First-principles data

Within r2SCAN meta-GGA, a (100)-oriented surface of cubic Tb6ThSe8 in #225 (slab: large) is found to have an adsorption energy of OH by r2SCAN of -2.48 eV. Within r2SCAN meta-GGA, a (001)-oriented surface of tetragonal Ti2TcAl in #123 is found to have an adsorption energy of OH by r2SCAN of -1.86 eV, an adsorption energy of Cl by r2SCAN of -2.42 eV and an adsorption energy of Cl less that of OH by r2SCAN of -0.56 eV.